- Al7Te10 (R32), in the unit cell of Ga7Te10: DFT-PBE average nearest-neighbor distance ⟨d_NN⟩ 2.627 Å, mean bond length between the Al site and its 4 nearest neighbours 2.666 Å